First-principles data

| compound | symmetry | method | remark | ΔH<sub>f</sub> [eV/atom] |
|---|---|---|---|---|
| TiMo3W2PtAl | Pm | PET-OMat-S (machine-learned potential) | - | -0.22 |
| tetragonal PtB (platinum boride) | I4<sub>1</sub>/amd, tetragonal | r2SCAN | - | 0.15 |
| cubic Pt-Cu-Zn compound Pt<sub>2</sub>CuZn | Fm-3m, cubic | RPA@r2SCAN | doubtful: it includes the strain energy of another functional's geometry | -0.42 |
| tetragonal Ni-Au-Ag compound NiAu<sub>5</sub>Ag<sub>2</sub> | I4/mmm, tetragonal | r2SCAN+rVV10 | - | 0.01 |